Relaxed structures from a DFT study of these cases:
- Sb on Si's site with added H near the interface of nitrided SiO2 on the polar faces of 4H-SiC
- Sb on Si's site near the interface of nitrided SiO2 on the polar faces of 4H-SiC

They can include metastable forms and reference structures, such as a clean host or a free molecule. Learned potentials proposed many of the starting structures, and made any amorphous part.

A periodic cell (C83H3N13O62SbSi121, net moment 1 μB), relaxed in r2SCAN:
283
Lattice="11.0972 0 0 -0.4268 11.089 0 -0.4669 -0.38 26.8402" pbc="T T T"
C 7.986 0.707 0.533
C 2.023 2.063 0.71
C 6.34 6.523 0.748
C 3.285 7.292 0.686
C 0.208 7.955 0.678
C 10.128 2.945 0.788
N 5.004 1.383 0.912
C 1.214 5.063 0.854
N 8.374 8.791 0.877
N 5.405 9.571 0.856
N 2.449 10.255 0.933
N 10.542 10.976 0.888
N 7.092 3.614 0.959
N 4.192 4.289 0.963
N 9.249 5.831 0.996
Si 7.103 10.012 1.244
Si 9.728 1.141 1.299
Si 6.68 1.908 1.337
Si 5.026 7.858 1.272
Si 1.993 8.556 1.322
Si 10.045 9.294 1.286
Si 1.575 0.329 1.353
Si 3.756 2.593 1.352
Si 0.762 3.338 1.417
Si 8.774 4.142 1.419
Si 5.84 4.783 1.425
Si 2.943 5.52 1.417
Si 8.048 7.082 1.395
Si 4.138 10.763 1.351
Si -0.159 6.256 1.455
C 1.577 0.383 3.24
C 9.682 1.139 3.203
C 6.709 1.862 3.228
C 3.712 2.597 3.248
C 4.993 7.778 3.189
C 1.992 8.502 3.22
C 10.124 9.244 3.2
C 7.128 10.034 3.174
C 4.142 10.739 3.239
C 0.743 3.34 3.283
C 8.828 4.095 3.286
C 5.854 4.836 3.291
C 2.882 5.569 3.284
C -0.121 6.294 3.304
C 7.978 7.063 3.27
Si 8.836 10.492 3.835
Si 6.278 0.146 3.865
Si 3.286 0.874 3.879
Si 0.299 1.609 3.873
Si 8.405 2.36 3.876
Si 5.428 3.096 3.884
Si 2.453 3.835 3.901
Si 10.543 4.569 3.908
Si 7.555 5.335 3.912
Si 4.582 6.069 3.897
Si 1.589 6.789 3.895
Si 9.688 7.543 3.894
Si 6.698 8.304 3.851
Si 3.71 9.011 3.853
Si 0.721 9.744 3.862
C 8.835 10.486 5.743
C 6.28 0.145 5.766
C 3.29 0.878 5.773
C 0.298 1.612 5.765
C 8.408 2.36 5.77
C 5.437 3.102 5.771
C 2.446 3.839 5.783
C 10.541 4.579 5.784
C 7.555 5.332 5.794
C 4.578 6.069 5.787
C 1.585 6.79 5.784
C 9.686 7.54 5.78
C 6.693 8.289 5.763
C 3.711 9.009 5.761
C 0.726 9.741 5.76
Si 1.581 0.376 6.385
Si 9.685 1.12 6.376
Si 6.706 1.867 6.405
Si 3.735 2.607 6.386
Si 0.727 3.347 6.383
Si 8.83 4.092 6.396
Si 5.851 4.83 6.412
Si 2.873 5.566 6.407
Si -0.131 6.309 6.4
Si 7.977 7.057 6.409
Si 4.992 7.791 6.411
Si 2.005 8.511 6.4
Si 10.115 9.26 6.393
Si 7.129 10.005 6.397
Si 4.147 10.737 6.392
C 1.587 0.374 8.278
C 9.681 1.118 8.254
C 6.703 1.87 8.3
C 3.748 2.614 8.256
C 0.722 3.355 8.256
C 8.824 4.097 8.272
C 5.847 4.83 8.304
C 2.874 5.564 8.292
C -0.136 6.316 8.281
C 7.978 7.053 8.305
C 4.99 7.786 8.309
C 2.002 8.504 8.291
C 10.115 9.26 8.284
C 7.128 10.002 8.298
C 4.152 10.736 8.285
Si 2.039 2.122 8.823
Si -0.138 -0.103 8.892
Si 7.982 0.638 8.93
Si 4.992 1.372 8.929
Si 10.093 2.847 8.855
Si 7.128 3.6 8.93
Si 4.146 4.331 8.942
Si 1.158 5.102 8.888
Si 9.264 5.813 8.926
Si 6.271 6.554 8.941
Si 0.291 8.032 8.937
Si 8.412 8.778 8.937
Si 5.423 9.504 8.946
Si 2.453 10.218 8.903
Si 3.285 7.283 8.952
C 2.085 2.252 10.643
C 10.087 2.847 10.711
C 10.858 -0.124 10.776
C 7.966 0.647 10.834
C 4.976 1.37 10.839
C 7.133 3.604 10.829
C 1.153 5.133 10.761
C 9.266 5.811 10.832
C 6.275 6.554 10.84
C 8.409 8.774 10.84
C 2.54 10.117 10.774
C 4.162 4.344 10.86
C 3.284 7.258 10.867
C 0.28 8.037 10.855
C 5.434 9.488 10.857
Si 0.719 3.378 11.171
Si 9.674 1.166 11.444
Si 6.684 1.883 11.449
Si 8.86 4.074 11.437
Si 7.983 7.051 11.445
Si 3.72 2.634 11.479
Si 5.868 4.836 11.48
Si 2.846 5.541 11.495
Si -0.13 6.299 11.488
Si 4.986 7.756 11.501
Si 1.993 8.469 11.499
Si 10.101 9.266 11.491
Si 7.127 10.005 11.467
Si 4.167 10.72 11.485
Sb 1.623 0.433 11.608
C 0.733 3.281 12.905
C 9.726 1.179 13.346
C 6.675 1.891 13.323
C 7.992 7.063 13.314
C 3.664 2.604 13.418
C 8.894 4.059 13.357
C 5.894 4.837 13.393
C 2.817 5.513 13.43
C -0.137 6.262 13.437
C 4.96 7.731 13.425
C 1.949 8.511 13.402
C 10.12 9.32 13.418
C 7.108 10.018 13.359
C 4.103 10.726 13.403
Si 8.404 2.366 13.932
Si 2.197 3.753 13.915
Si -0.381 4.4 13.897
Si 7.649 5.333 13.931
Si 6.252 0.17 13.976
Si 5.419 3.135 14.009
Si 9.669 7.583 13.98
Si 6.692 8.271 13.985
Si 3.669 8.982 13.965
Si 8.81 10.561 13.961
C 1.524 0.45 14.129
Si 0.325 1.867 14.068
Si 4.545 5.97 14.06
Si 1.552 6.728 14.098
Si 3.319 0.902 14.18
Si 0.697 9.738 14.231
C 0.697 3.408 15.232
H 6.706 8.263 15.466
O 8.427 2.2 15.575
O 7.919 5.437 15.551
O 3.472 8.893 15.59
O 8.604 10.738 15.603
N 6.363 0.42 15.719
O 4.547 5.686 15.703
N 9.499 7.74 15.699
O 3.747 1.004 15.765
N 5.44 3.134 15.77
N 1.618 6.72 15.886
N 0.736 9.313 15.937
Si 7.984 0.759 16.213
H 0.678 3.431 16.32
Si 5.173 1.506 16.36
Si 8.965 6.286 16.45
Si 2.144 8.342 16.351
Si 5.014 4.51 16.744
O 10.32 5.394 16.732
Si -0.635 8.696 16.778
Si 0.591 6.18 17.205
O 6.103 5.184 17.748
O 7.974 0.878 17.793
O 3.906 3.921 17.82
O 8.215 6.755 17.773
O 0.005 7.593 17.792
O 2.638 8.271 17.867
O 9.732 9.621 17.888
O 5.053 1.583 17.979
O 1.152 5.58 18.63
Si 6.866 6.355 18.55
O 5.957 7.689 18.698
O 0.295 0.61 18.814
Si 4.028 2.596 18.764
O 2.575 1.909 18.918
Si 10.011 10.449 19.243
Si 7.637 0.396 19.291
O 2.062 10.345 19.311
O 6.045 10.348 19.328
Si 2.487 8.788 19.376
Si 1.753 0.682 19.528
O 9.019 -0.219 19.825
Si 5.549 8.848 19.755
O 7.423 5.821 19.962
Si 0.681 6.33 20.036
O 3.961 8.781 20.032
O 7.399 1.741 20.15
O 10.139 6.201 20.132
O 1.448 7.783 20.123
O 4.589 2.86 20.246
O -0.373 9.786 20.578
Si 8.798 5.521 20.767
O 8.916 3.893 20.874
O 1.472 0.821 21.134
O 6.26 8.452 21.144
Si 7.908 2.713 21.354
O 1.184 5.601 21.402
Si 5.113 2.631 21.754
Si 0.229 10.669 21.823
O 6.539 3.388 21.921
O 5.417 1.08 22.142
O 8.574 6.14 22.233
O 7.615 10.425 22.175
O 8.645 1.842 22.508
Si 6.618 9.209 22.509
O 10.549 0.082 22.755
O 3.977 3.126 22.774
O 1.266 9.899 22.804
Si 8.99 0.338 23.003
Si 1.286 5.771 23.001
O 5.309 9.813 23.232
O 2.341 6.918 23.432
Si 5.278 0.24 23.521
Si 7.725 6.612 23.501
O 7.333 8.166 23.47
O 1.821 4.375 23.587
O 6.391 5.706 23.661
O -0.106 6.135 23.726
O 3.722 0.222 23.877
Si 3.181 3.666 24.06
Si 2.037 10.355 24.161
O 8.649 0.02 24.573
O 4.584 7.321 24.682
O 6.153 0.866 24.756
O 4.199 4.684 24.797
Si 5.294 5.867 24.826
O 8.628 6.532 24.819
Si 2.986 7.52 24.779
O 2.568 9.054 24.933
O 1.502 0.13 25.123
O 2.654 2.527 25.081
Si 10.123 6.054 25.09
O -0.054 2.16 25.199
O 8.268 2.375 25.339
Si 7.609 0.868 25.501
O 9.985 4.471 25.452
Si 1.42 1.651 25.678
Si 9.734 2.914 25.811
O 2.525 6.697 26.11
O -0.286 7.151 26.108
O 6.136 5.879 26.199
H 0.793 4.688 26.604

A periodic cell (C83H3N13O62SbSi121, charge +1), relaxed in r2SCAN:
283
Lattice="11.0972 0 0 -0.4268 11.089 0 -0.4669 -0.38 26.8402" pbc="T T T"
C 7.985 0.703 0.542
C 2.023 2.059 0.715
C 3.284 7.289 0.691
C 0.207 7.95 0.684
C 10.128 2.941 0.794
C 6.34 6.517 0.752
N 5.003 1.378 0.922
C 1.214 5.059 0.862
N 8.373 8.788 0.885
N 5.404 9.568 0.865
N 2.448 10.251 0.942
N 10.542 10.972 0.897
N 7.092 3.609 0.968
N 4.191 4.285 0.972
N 9.248 5.826 1.005
Si 7.102 10.01 1.246
Si 9.727 1.137 1.302
Si 6.679 1.903 1.342
Si 5.026 7.854 1.272
Si 1.992 8.552 1.327
Si 10.045 9.29 1.288
Si 1.574 0.326 1.355
Si 3.755 2.589 1.355
Si 0.761 3.333 1.421
Si 8.775 4.137 1.423
Si 5.84 4.779 1.428
Si 2.943 5.516 1.42
Si 8.047 7.078 1.397
Si 4.137 10.759 1.355
Si -0.16 6.251 1.459
C 1.576 0.379 3.25
C 9.682 1.135 3.212
C 6.708 1.858 3.237
C 4.992 7.774 3.194
C 1.991 8.498 3.228
C 10.124 9.24 3.208
C 7.127 10.03 3.181
C 4.141 10.735 3.247
C 3.711 2.592 3.257
C 0.743 3.335 3.291
C 8.829 4.09 3.294
C 5.854 4.83 3.298
C 2.881 5.565 3.291
C -0.121 6.288 3.313
C 7.978 7.059 3.276
Si 8.835 10.488 3.836
Si 6.276 0.142 3.868
Si 3.285 0.87 3.884
Si 0.298 1.605 3.878
Si 8.404 2.355 3.879
Si 5.426 3.091 3.888
Si 2.452 3.83 3.904
Si 10.544 4.563 3.912
Si 7.555 5.33 3.913
Si 4.582 6.064 3.897
Si 1.589 6.786 3.898
Si 9.688 7.538 3.895
Si 6.698 8.299 3.851
Si 3.71 9.006 3.854
Si 0.721 9.74 3.866
C 8.834 10.481 5.749
C 6.277 0.14 5.776
C 3.289 0.874 5.787
C 0.299 1.608 5.778
C 8.409 2.355 5.777
C 5.433 3.096 5.781
C 2.446 3.835 5.793
C 10.544 4.572 5.796
C 7.556 5.326 5.799
C 4.579 6.064 5.791
C 1.586 6.789 5.793
C 9.686 7.536 5.786
C 6.694 8.284 5.767
C 3.711 9.004 5.769
C 0.726 9.737 5.773
Si 1.58 0.371 6.39
Si 9.683 1.114 6.377
Si 6.705 1.862 6.404
Si 3.732 2.604 6.393
Si 0.731 3.342 6.391
Si 8.83 4.087 6.397
Si 5.852 4.826 6.411
Si 2.875 5.563 6.406
Si -0.13 6.305 6.4
Si 7.977 7.05 6.407
Si 4.994 7.785 6.409
Si 2.007 8.509 6.405
Si 10.113 9.255 6.393
Si 7.128 9.999 6.395
Si 4.146 10.73 6.396
C 1.583 0.368 8.301
C 9.679 1.112 8.263
C 6.702 1.866 8.303
C 3.74 2.61 8.277
C 0.729 3.348 8.279
C 8.826 4.091 8.277
C 5.849 4.824 8.307
C 2.877 5.562 8.294
C -0.135 6.312 8.286
C 7.979 7.045 8.308
C 4.993 7.779 8.311
C 2.006 8.504 8.31
C 10.113 9.255 8.293
C 7.128 9.996 8.3
C 4.148 10.729 8.301
Si 2.038 2.11 8.842
Si -0.146 -0.11 8.89
Si 7.976 0.632 8.926
Si 4.996 1.369 8.93
Si 10.09 2.843 8.858
Si 7.13 3.596 8.931
Si 4.149 4.332 8.94
Si 1.161 5.104 8.886
Si 9.265 5.808 8.927
Si 6.273 6.548 8.94
Si 0.29 8.025 8.94
Si 8.407 8.769 8.932
Si 5.426 9.494 8.941
Si 2.449 10.219 8.912
Si 3.291 7.275 8.95
C 2.082 2.218 10.702
C 10.085 2.84 10.718
C 10.843 -0.133 10.798
C 7.961 0.639 10.833
C 4.982 1.368 10.84
C 7.136 3.601 10.833
C 1.16 5.132 10.759
C 9.27 5.806 10.837
C 6.276 6.547 10.842
C 8.402 8.766 10.836
C 2.525 10.135 10.828
C 4.163 4.344 10.86
C 3.288 7.256 10.867
C 0.28 8.03 10.861
C 5.432 9.479 10.852
Si 0.71 3.389 11.169
Si 9.652 1.166 11.445
Si 8.859 4.072 11.443
Si 7.982 7.042 11.446
Si 6.69 1.882 11.45
Si 3.743 2.64 11.478
Si 5.873 4.833 11.486
Si 2.85 5.539 11.499
Si -0.129 6.29 11.495
Si 4.992 7.749 11.503
Si 1.995 8.448 11.502
Si 10.084 9.243 11.489
Si 7.125 9.998 11.466
Si 4.191 10.72 11.481
Sb 1.584 0.411 11.579
C 0.734 3.312 12.899
C 9.725 1.175 13.346
C 6.682 1.889 13.323
C 7.997 7.061 13.313
C 3.685 2.612 13.397
C 8.899 4.055 13.365
C 5.904 4.837 13.401
C 2.824 5.506 13.438
C 4.968 7.726 13.427
C 1.965 8.491 13.389
C 10.116 9.315 13.403
C 7.113 10.012 13.356
C 4.134 10.718 13.38
C -0.129 6.259 13.45
C 1.581 0.428 13.742
Si 8.402 2.367 13.943
Si 2.21 3.748 13.913
Si -0.382 4.399 13.913
Si 7.659 5.335 13.941
Si 6.266 0.167 13.974
Si 0.321 1.877 13.992
Si 5.433 3.138 14.016
Si 9.671 7.58 13.982
Si 6.699 8.265 13.989
Si 3.685 8.98 13.956
Si 8.805 10.555 13.965
Si 3.371 0.903 14.098
Si 4.553 5.966 14.071
Si 1.565 6.727 14.107
Si 0.707 9.705 14.155
C 0.718 3.346 15.229
H 6.71 8.261 15.47
O 8.411 2.195 15.58
O 7.947 5.45 15.554
O 3.478 8.936 15.577
O 8.581 10.743 15.6
N 6.331 0.418 15.714
O 3.686 0.986 15.703
O 4.55 5.683 15.708
N 9.503 7.77 15.691
N 5.407 3.119 15.771
N 1.631 6.775 15.883
N 0.737 9.394 15.877
Si 7.953 0.758 16.223
Si 5.114 1.487 16.346
H 0.699 3.337 16.317
Si 2.144 8.405 16.34
Si 8.982 6.312 16.456
O 10.353 5.433 16.712
Si -0.632 8.754 16.749
Si 5.018 4.508 16.757
Si 0.608 6.233 17.207
O 6.125 5.185 17.732
O 7.941 0.876 17.797
O 3.915 3.931 17.836
O 8.227 6.773 17.773
O 0.026 7.659 17.758
O 2.617 8.369 17.856
O 9.745 9.674 17.861
O 4.972 1.55 17.956
O 1.163 5.631 18.626
Si 6.877 6.358 18.552
O 5.961 7.687 18.701
O 0.297 0.635 18.823
Si 4.012 2.601 18.779
O 2.543 1.961 18.955
Si 10.015 10.47 19.243
Si 7.63 0.396 19.306
O 6.04 10.347 19.338
Si 2.483 8.832 19.389
O 2.079 10.396 19.359
Si 1.739 0.721 19.567
O 9.016 -0.222 19.819
Si 5.549 8.844 19.763
O 7.437 5.813 19.955
Si 0.688 6.357 20.048
O 3.96 8.778 20.026
O 10.146 6.211 20.127
O 1.442 7.816 20.114
O 7.408 1.747 20.155
O 4.618 2.844 20.243
O -0.368 9.8 20.571
Si 8.808 5.524 20.772
O 8.928 3.898 20.885
O 1.438 0.85 21.166
O 6.253 8.446 21.153
Si 7.919 2.717 21.364
O 1.197 5.627 21.404
Si 5.126 2.629 21.762
Si 0.22 10.67 21.837
O 6.549 3.391 21.929
O 5.429 1.079 22.152
O 8.577 6.155 22.23
O 7.6 10.43 22.171
O 8.655 1.84 22.513
Si 6.612 9.209 22.517
O 10.535 0.053 22.773
O 3.982 3.126 22.771
O 1.268 9.898 22.802
Si 8.979 0.331 23.009
Si 1.295 5.776 23.007
O 5.303 9.81 23.242
O 2.351 6.92 23.442
Si 5.276 0.239 23.529
Si 7.728 6.618 23.503
O 7.336 8.172 23.477
O 1.827 4.373 23.579
O 6.394 5.711 23.664
O -0.1 6.133 23.731
O 3.717 0.227 23.874
Si 3.185 3.664 24.058
Si 2.038 10.355 24.162
O 8.634 0.013 24.578
O 4.59 7.321 24.704
O 6.142 0.866 24.77
O 4.202 4.682 24.798
Si 5.298 5.864 24.83
O 8.632 6.532 24.82
Si 2.992 7.523 24.789
O 2.573 9.057 24.939
O 1.503 0.128 25.128
O 2.654 2.53 25.083
Si 10.126 6.052 25.091
O -0.055 2.157 25.205
O 8.266 2.372 25.347
Si 7.602 0.867 25.506
O 9.986 4.469 25.46
Si 1.421 1.65 25.677
Si 9.733 2.912 25.813
O 2.521 6.699 26.117
O -0.286 7.146 26.117
O 6.141 5.866 26.206
H 0.792 4.683 26.612

A periodic cell (C83H3N13O62SbSi121, charge +2, net moment 1 μB), relaxed in r2SCAN:
283
Lattice="11.0972 0 0 -0.4268 11.089 0 -0.4669 -0.38 26.8402" pbc="T T T"
C 7.983 0.707 0.536
C 2.021 2.061 0.711
C 6.328 6.515 0.741
C 3.273 7.273 0.663
C 0.217 7.936 0.662
C 10.124 2.944 0.788
N 5.001 1.381 0.919
C 1.209 5.054 0.857
N 8.378 8.79 0.885
N 5.403 9.574 0.862
N 2.449 10.259 0.94
N 10.541 10.974 0.895
N 7.088 3.612 0.964
N 4.186 4.282 0.969
N 9.242 5.829 1.002
Si 7.104 10.02 1.238
Si 9.721 1.143 1.294
Si 6.678 1.905 1.337
Si 5.028 7.873 1.275
Si 1.995 8.577 1.329
Si 10.045 9.302 1.285
Si 1.573 0.335 1.351
Si 3.75 2.586 1.352
Si 0.757 3.328 1.417
Si 8.77 4.135 1.418
Si 5.833 4.774 1.427
Si 2.937 5.501 1.419
Si 8.049 7.084 1.397
Si 4.139 10.77 1.353
Si -0.163 6.241 1.456
C 1.577 0.38 3.246
C 9.683 1.135 3.205
C 6.708 1.859 3.233
C 4.987 7.773 3.185
C 1.995 8.495 3.217
C 10.128 9.236 3.202
C 7.127 10.03 3.175
C 4.141 10.737 3.245
C 3.71 2.592 3.254
C 0.741 3.334 3.288
C 8.827 4.09 3.289
C 5.851 4.83 3.295
C 2.878 5.563 3.287
C -0.123 6.287 3.307
C 7.972 7.058 3.272
Si 8.832 10.493 3.834
Si 6.276 0.146 3.869
Si 3.284 0.873 3.886
Si 0.296 1.608 3.877
Si 8.402 2.357 3.878
Si 5.423 3.091 3.889
Si 2.449 3.828 3.905
Si 10.541 4.561 3.911
Si 7.551 5.328 3.913
Si 4.578 6.062 3.897
Si 1.587 6.783 3.898
Si 9.687 7.537 3.896
Si 6.698 8.304 3.853
Si 3.711 9.015 3.86
Si 0.719 9.748 3.868
C 8.834 10.479 5.743
C 6.277 0.139 5.772
C 3.289 0.873 5.785
C 0.299 1.606 5.775
C 8.408 2.353 5.773
C 5.433 3.095 5.779
C 2.446 3.834 5.79
C 10.543 4.571 5.792
C 7.554 5.324 5.795
C 4.577 6.064 5.787
C 1.584 6.788 5.789
C 9.683 7.534 5.782
C 6.691 8.283 5.764
C 3.71 9.004 5.766
C 0.726 9.734 5.769
Si 1.582 0.371 6.394
Si 9.684 1.113 6.379
Si 6.705 1.861 6.407
Si 3.732 2.603 6.396
Si 0.732 3.34 6.393
Si 8.83 4.085 6.399
Si 5.851 4.823 6.414
Si 2.875 5.561 6.408
Si -0.13 6.301 6.402
Si 7.975 7.046 6.41
Si 4.993 7.781 6.413
Si 2.008 8.505 6.41
Si 10.112 9.251 6.395
Si 7.127 9.997 6.398
Si 4.147 10.729 6.401
C 1.582 0.367 8.299
C 9.678 1.11 8.26
C 6.701 1.866 8.302
C 3.739 2.609 8.276
C 0.728 3.346 8.276
C 8.824 4.091 8.275
C 5.848 4.824 8.305
C 2.876 5.561 8.292
C -0.137 6.312 8.283
C 7.978 7.045 8.305
C 4.991 7.778 8.309
C 2.005 8.503 8.309
C 10.113 9.254 8.29
C 7.127 9.995 8.297
C 4.148 10.728 8.3
Si 2.038 2.109 8.845
Si -0.146 -0.112 8.893
Si 7.976 0.631 8.93
Si 4.995 1.368 8.935
Si 10.09 2.842 8.861
Si 7.129 3.595 8.934
Si 4.149 4.331 8.945
Si 1.161 5.102 8.889
Si 9.265 5.806 8.931
Si 6.272 6.546 8.944
Si 0.29 8.023 8.945
Si 8.407 8.767 8.936
Si 5.425 9.492 8.946
Si 2.449 10.218 8.918
Si 3.291 7.273 8.955
C 2.081 2.216 10.701
C 10.084 2.839 10.716
C 10.844 -0.134 10.797
C 7.961 0.639 10.832
C 4.981 1.367 10.839
C 7.135 3.6 10.832
C 1.159 5.132 10.758
C 9.269 5.805 10.835
C 6.275 6.546 10.841
C 8.402 8.765 10.835
C 2.524 10.135 10.828
C 4.162 4.343 10.859
C 3.288 7.255 10.867
C 0.28 8.029 10.86
C 5.432 9.478 10.852
Si 0.708 3.388 11.172
Si 9.652 1.166 11.448
Si 8.858 4.072 11.447
Si 7.981 7.042 11.449
Si 6.689 1.882 11.454
Si 3.741 2.639 11.483
Si 5.872 4.832 11.49
Si 2.849 5.538 11.503
Si -0.13 6.289 11.499
Si 4.991 7.748 11.507
Si 1.994 8.448 11.505
Si 10.084 9.243 11.493
Si 7.124 9.997 11.47
Si 4.19 10.719 11.485
Sb 1.583 0.41 11.586
C 0.733 3.31 12.9
C 9.724 1.174 13.346
C 6.682 1.888 13.323
C 7.996 7.06 13.313
C 3.685 2.611 13.397
C 8.899 4.055 13.365
C 5.903 4.836 13.401
C 2.824 5.505 13.438
C -0.129 6.258 13.45
C 4.968 7.725 13.427
C 1.965 8.49 13.389
C 10.116 9.314 13.403
C 7.113 10.011 13.356
C 4.134 10.717 13.38
C 1.581 0.427 13.745
Si 8.402 2.366 13.946
Si 2.209 3.747 13.916
Si -0.382 4.399 13.917
Si 7.658 5.334 13.944
Si 6.266 0.166 13.979
Si 0.321 1.876 13.995
Si 5.432 3.137 14.02
Si 9.67 7.579 13.985
Si 6.698 8.265 13.993
Si 3.684 8.98 13.959
Si 8.804 10.554 13.968
Si 3.372 0.903 14.102
Si 4.553 5.965 14.075
Si 1.565 6.727 14.11
Si 0.707 9.704 14.159
C 0.719 3.345 15.23
H 6.709 8.261 15.472
O 8.412 2.194 15.581
O 7.945 5.449 15.554
O 3.477 8.937 15.577
O 8.581 10.743 15.6
N 6.332 0.418 15.716
O 3.688 0.985 15.705
O 4.551 5.683 15.709
N 9.5 7.769 15.692
N 5.407 3.119 15.773
N 1.633 6.774 15.882
N 0.736 9.392 15.878
Si 7.955 0.758 16.227
Si 5.115 1.488 16.35
H 0.7 3.336 16.319
Si 2.144 8.405 16.343
Si 8.982 6.309 16.457
O 10.355 5.43 16.704
Si 5.019 4.509 16.761
Si -0.634 8.752 16.752
Si 0.609 6.23 17.205
O 6.126 5.185 17.736
O 7.943 0.876 17.801
O 3.913 3.931 17.836
O 8.232 6.766 17.779
O 0.026 7.655 17.757
O 2.618 8.368 17.858
O 9.742 9.671 17.862
O 4.973 1.551 17.96
O 1.163 5.628 18.622
Si 6.879 6.358 18.556
O 5.967 7.689 18.7
O 0.299 0.631 18.825
Si 4.012 2.602 18.781
O 2.545 1.961 18.961
Si 10.016 10.468 19.243
Si 7.632 0.396 19.31
O 6.041 10.348 19.343
Si 2.486 8.831 19.391
O 2.083 10.394 19.364
Si 1.742 0.718 19.569
O 9.018 -0.221 19.824
Si 5.551 8.843 19.762
O 7.438 5.82 19.963
Si 0.691 6.356 20.041
O 3.963 8.774 20.028
O 10.151 6.213 20.131
O 1.446 7.812 20.117
O 7.41 1.747 20.16
O 4.62 2.851 20.244
O -0.369 9.793 20.571
Si 8.812 5.528 20.772
O 8.931 3.902 20.89
O 1.438 0.845 21.17
O 6.255 8.444 21.154
Si 7.924 2.718 21.365
O 1.204 5.619 21.397
Si 5.13 2.63 21.759
Si 0.219 10.664 21.833
O 6.553 3.387 21.938
O 5.419 1.077 22.15
O 8.588 6.158 22.237
O 7.591 10.439 22.176
O 8.664 1.844 22.516
Si 6.608 9.213 22.514
O 10.537 0.043 22.777
O 3.991 3.131 22.776
O 1.267 9.893 22.805
Si 8.984 0.332 23.005
Si 1.306 5.772 22.994
O 5.297 9.806 23.245
O 2.364 6.916 23.434
Si 5.272 0.237 23.524
Si 7.735 6.631 23.5
O 7.333 8.18 23.482
O 1.832 4.376 23.587
O 6.406 5.716 23.673
O -0.083 6.142 23.73
O 3.716 0.222 23.888
Si 3.191 3.664 24.057
Si 2.031 10.356 24.16
O 8.641 0.021 24.579
O 4.589 7.321 24.73
O 6.14 0.867 24.767
O 4.202 4.687 24.807
Si 5.302 5.863 24.826
O 8.644 6.553 24.824
Si 2.994 7.533 24.771
O 2.555 9.054 24.949
O 1.498 0.127 25.132
O 2.658 2.533 25.088
Si 10.131 6.052 25.074
O -0.054 2.166 25.201
O 8.26 2.382 25.346
Si 7.6 0.873 25.492
O 9.987 4.478 25.462
Si 1.421 1.653 25.669
Si 9.731 2.915 25.803
O 2.522 6.697 26.119
O -0.269 7.162 26.111
O 6.142 5.874 26.211
H 0.788 4.673 26.607
